DFT results

compound; system; functional; remark; isotropic ⁷³Ge hyperfine coupling a [MHz]; axial ⁷³Ge hyperfine coupling b (A∥ = a + 2b) [MHz]
Ge; v_{Ge}–Ga_{Ge}, at the measured lattice, charge -2, spin 1/2, about Cs symmetry, nucleus: Ge with 4 Ge at 2.45 Å, 4.29 Å from the atom with the most spin, mean of 2 alike; r2SCAN on HSE06 geometries; "probably depends on the cell's size; sensitive to the k-mesh; the isotropic part lacks core polarization"; -4.42; -1.14